L12 Fe₃Ni, lattice parameters set to Fe₃Pt values / PBEsol / density of electronic states g(E) within roughly 0.2 eV on either side of the Fermi level 1.313 states/eV per atom / average Fermi velocity 2.774 10⁵ m/s / degree of spin polarisation around EF -23.72 % / max. atomic spin moment ms 2.341 Bohr magnetons